Calculated properties

| compound | space group | case | method | remark | result | experiment |
|---|---|---|---|---|---|---|
| rock-salt vanadium monocarbide | - | - | DFT (PBEsol) | - | max. Γ phonon freq. (computed cell) 655.1 cm-1; isotropic Poisson ratio (VRH) 0.219; longitudinal wave velocity of the polycrystalline aggregate 10.28 km s⁻¹; aggregate shear-wave velocity VS 6.165 km s⁻¹; Debye temperature derived from elastic moduli 985.8 K | Poisson's ratio 0.22 (298 K) |
| AgAl2AsSe2 | No. 119 | - | PET-OMat-S (machine-learned potential) | - | wavenumber of the lowest-lying optical phonon at the Brillouin zone centre (negative if imaginary) 44.88 cm-1 | - |
| HfNbMo2 | No. 6 | in the unit cell of TiNbMo2 | DFT (PBEsol) | - | density of states within about 0.2 eV of the Fermi energy 0.907 states/eV per atom; Fermi velocity averaged over the Fermi surface 4.774 10⁵ m/s; direction-averaged Drude plasma frequency 7.383 eV; mean ρ0 × λ over crystal directions 5.981 10⁻¹⁶ Ω m² | - |
| RbCl2 | I4/mmm | - | AFQMC | - | E_coh 2.677 eV/atom | - |
| TiZr2MoN4 | P3m1 | - | HSEsol | - | magnetic moment per atom 0.18 μB per atom | - |
| TaRu3Ge2 | No. 123 | - | PET-OMat-S (machine-learned potential) | - | wavenumber of the lowest-lying optical phonon at the Brillouin zone centre (negative if imaginary) 56.44 cm-1 | - |
| Ruddlesden-Popper Ba2ZrO4 | - | -1% uniaxial deformation along [100] | DFT (PBEsol) | - | strain energy 1.186 meV atom⁻¹; uniaxial stress (+ tensile, − compressive) -2.140 GPa | - |
| In3SbP2As2 | No. 38 | - | r2SCAN meta-GGA | - | theoretical band gap 0.00 eV | - |
| Cs2SrCdCl6 | No. 225 | - | DFT (PBEsol) | doubtful: two programs disagree under PBEsol | harmonic mean of the directional hole effective masses 1.757 mₑ | - |
| BaSe2S | P-421m | -3% uniaxial strain along [100] | PBEsol+D3 | without LO-TO splitting | ω_max(Γ) 361 cm-1 | - |
| Ba2SrMgAg2 | I4/mmm | - | DFT (PBEsol) | - | density of states within about 0.4 eV of the Fermi energy 0.825 states/eV per atom; Voigt–Reuss–Hill shear modulus 12.66 GPa; VRH Young's modulus 32.51 GPa; max. Γ phonon freq. (computed cell) 155.1 cm-1; mixing energy relative to Ba3MgAg2 and Sr3MgAg2 in the P4/mmm structure -3.204 meV atom⁻¹; isotropic Poisson ratio (VRH) 0.284 | - |
| CdAs2 | I4122 | -1.6% uniaxial strain along [110] | HSE06 hybrid DFT | - | theoretical band gap 0.84 eV | unstrained CdAs2 (I4122): band gap 1.0 eV (298 K) |